Calculated properties

Cl-doped Σ7 (21-30)[0001] symmetric tilt grain boundary of hcp Ru, one solute atom per 0.61 nm² by r2SCAN (remark: only its sign was checked against measurements; the host has moments that may be an artifact) -> free-surface minus interface segregation energy per solute atom (Rice-Wang, negative = embrittling), with the solute at its as-cleaved surface site -4.44 eV, ΔW<sub>sep</sub> per unit area, no solute redistribution after cleavage -1.17 J/m²
C11b WSi<sub>2</sub> (112)[1-10] symmetric tilt grain boundary containing interstitial O, one solute atom per 0.82 nm² by PBEsol (remark: not checked against measurements) -> effect of solute on work of separation, per solute atom, Rice-Wang (positive = cohesion-enhancing, negative = embrittling), ground-state solute site on either fracture surface -2.86 eV
Cl substituting for Co at the Σ9 (221)[1-10] symmetric tilt grain boundary in fluorite CoSi2, one solute atom per 1.27 nm² by PBEsol (remark: not checked against measurements) -> effect of solute on work of separation, per solute atom, Rice-Wang (positive = cohesion-enhancing, negative = embrittling), ground-state solute site on either fracture surface -3.82 eV
P substituting for Ni at the Σ5 (210)[001] symmetric tilt grain boundary in NiAl with the CsCl structure, one solute atom per 0.73 nm² by r2SCAN (remark: not checked against measurements; the host has moments that may be an artifact) -> effect of solute on work of separation, per solute atom, Rice-Wang (positive = cohesion-enhancing, negative = embrittling), ground-state solute site on either fracture surface -2.24 eV, change in work of separation per area, solute in the most favourable surface site on either side of the fracture -0.49 J/m², solute segregation energy to the free surface of NiAl, substitutional bulk reference, most favourable site on either fracture surface (negative favours segregation) -3.73 eV
Mn-doped Σ9 (114)[1-10] symmetric tilt grain boundary of fcc Ir, one solute atom per 1.25 nm² by RPBE (remark: only its sign in r2SCAN was checked against measurements; the parted cell's thin grains changed as it relaxed) -> free-surface minus interface segregation energy per solute atom (Rice-Wang, negative = embrittling), with the solute at its as-cleaved surface site 0.20 eV
interstitial F at the metastable form of the coincidence interface of tetragonal MoSi2(110) with O-terminated α-quartz SiO2(0001), one solute atom per 1.59 nm², matched at 9:7 surface cells, rotated by 19°, SiO2 strained by 4.4% and 4% by PBEsol (remark: the same calculation in r2SCAN missed its lab check; an idealized interface, with no sites tried inside the SiO2; the partner has distorted; the clean interface may be only metastable; the conductor would break within itself first; the fracture surfaces are metastable; the bare oxygen-rich face may have a lower form) -> change in Griffith work of interfacial separation per solute atom (Rice-Wang, negative if embrittling), solute on the MoSi<sub>2</sub> fracture surface 0.12 eV
hydrogen at the Σ5 (210)[001] symmetric tilt grain boundary in bcc molybdenum, one solute atom per 0.89 nm² by r2SCAN (remark: only its sign was checked against measurements) -> effect of solute on work of separation, per solute atom, Rice-Wang (positive = cohesion-enhancing, negative = embrittling), ground-state solute site on either fracture surface -0.72 eV, change in work of separation per area, solute in the most favourable surface site on either side of the fracture -0.13 J/m²
Pd at the Σ11 (113)[1-10] symmetric tilt grain boundary in fcc Cu, one solute atom per 0.85 nm² by RPBE (remark: only its sign in r2SCAN was checked against measurements) -> effect of solute on work of separation, per solute atom, Rice-Wang (positive = cohesion-enhancing, negative = embrittling), ground-state solute site on either fracture surface 0.03 eV